compound, case, functional, remark, result
C₆H₅O₃⁻ binding to [Ru(H₂O)₆]³⁺ in water to give [Ru(C₆H₅O₃)(H₂O)₄]²⁺ with release of 2 H₂O, "ligand, in any protonation state: maltolate", PBE0-D3(BJ)/SMD//B3LYP-D4 with 12 explicit outer waters, the same calculation in ωB97M-V/SMD missed its lab check; the method's mean absolute error on like measurements is 2.2 log units, decadic logarithm of the complexation constant at 25 °C 14.4
substitution equilibrium [Ga(H₂O)₆]³⁺ + Br⁻ ⇄ [GaBr(H₂O)₅]²⁺ + H₂O in aqueous medium, -, ωB97M-V/SMD//B3LYP-D4 with no outer waters, this method missed its lab check; the method's mean absolute error on like measurements is 8.1 log units, decadic logarithm of the complexation constant at 25 °C 8.2; standard-state reaction Gibbs free energy (25 °C) -47.0 kJ/mol
reaction [Pt(H₂O)₄]²⁺ + C₅H₇O₂⁻ ⇌ [Pt(C₅H₇O₂)(H₂O)₂]⁺ + 2 H₂O in aqueous solution, "ligand, in any protonation state: acetylacetonate", ωB97M-V/SMD//B3LYP-D4 with no outer waters, this method missed its lab check; the method's mean absolute error on like measurements is 8.1 log units, decadic logarithm of the complexation constant at 25 °C 28.1; standard-state reaction Gibbs free energy (25 °C) -160.3 kJ/mol
[Pb(H₂O)₆]²⁺ + C₃H₄N₂ = [Pb(C₃H₄N₂)(H₂O)₃]²⁺ + 3 H₂O (aqueous), "ligand, in any protonation state: imidazole", LC-ωPBE-D3(BJ)/SMD//B3LYP-D4 with no outer waters, the same calculation in ωB97M-V/SMD missed its lab check; the method's mean absolute error on like measurements is 8.8 log units, decadic logarithm of the complexation constant at 25 °C 5.5